Calculated properties

Mg2Cu in Fddd, r2SCAN-optimized geometry with lattice parameters a < b < c by LAK → ballistic conductance per area (across the (001) plane) 0.468 ×10¹⁵ S/m², ballistic conductance per area (across the (100) plane) 0.580 ×10¹⁵ S/m², ballistic conductance per area (across the (010) plane) 0.518 ×10¹⁵ S/m², ballistic conductance per area (across the (110) plane) 0.558 ×10¹⁵ S/m², ballistic conductance per area (across the (101) plane) 0.575 ×10¹⁵ S/m², ballistic conductance per area (across the (011) plane) 0.503 ×10¹⁵ S/m²
Li7Ge2 in Cmmm, geometry optimized at the r²SCAN level, axis convention c < a < b by PBEsol → ballistic conductance per area (across the (001) plane) 0.228 ×10¹⁵ S/m², ballistic conductance per area (across the (100) plane) 0.132 ×10¹⁵ S/m², ballistic conductance per area (across the (010) plane) 0.0708 ×10¹⁵ S/m², ballistic conductance per area (across the (110) plane) 0.117 ×10¹⁵ S/m², ballistic conductance per area (across the (101) plane) 0.218 ×10¹⁵ S/m², ballistic conductance per area (across the (011) plane) 0.221 ×10¹⁵ S/m²
ZrPdSb in Pnma, r2SCAN structure, axes b < a < c by HSE06 → ballistic conductance per area (across the (111) plane) 0.253 ×10¹⁵ S/m²
La7Ni16 in I-42m, crystal structure from r2SCAN by PBEsol → ballistic conductance per area (across the (001) plane) 0.220 ×10¹⁵ S/m², ballistic conductance per area (across the (100) plane) 0.219 ×10¹⁵ S/m², ballistic conductance per area (across the (110) plane) 0.225 ×10¹⁵ S/m², ballistic conductance per area (across the (101) plane) 0.228 ×10¹⁵ S/m², ballistic conductance per area (across the (111) plane) 0.229 ×10¹⁵ S/m²